DFT results

Compound & Symmetry & Case & Method & Remark & Result \\
\hline
monoclinic SnHf2SSe5 & Cm & - & rVV10 & - & wavenumber of the lowest-lying optical phonon at the Brillouin zone centre (negative if imaginary) 36.15 cm⁻¹ \\
cubic ZnBe3Se4 & P-43m & pressure: 4 GPa & PBEsol & without LO-TO splitting & highest-frequency Γ mode without LO–TO splitting 585 cm⁻¹ \\
PtS & P42/mmc & +1.5% shear strain between [001] and [100] & r2SCAN & - & mean NN distance 2.320 Å; shortest Pt–neighbor distance in the first coordination shell 2.320 Å; longest Pt bond length in the first coordination shell 2.324 Å \\
CdZn3S4 & P-4m2 & - & r2SCAN & without LO-TO splitting & highest-frequency Γ mode without LO–TO splitting 328 cm⁻¹ \\